First-principles data

Compound  Case  Functional  Remark  ΔE_ads (negative means binding) [eV]
C2H6 adsorbed on hydroxylated bixbyite In2O3(111) with 3.4 × 10¹⁴ bridging OH per cm²  adsorbed as the whole molecule, 0.56 per square nanometre  RPBE-D3//r2SCAN+rVV10  not checked against measurements  -0.31